Computed values

Q: What does r²SCAN give for indium orthoarsenate (InAsO₄) (I4₁/a)?
A: The CBM effective mass is 0.24 m_0.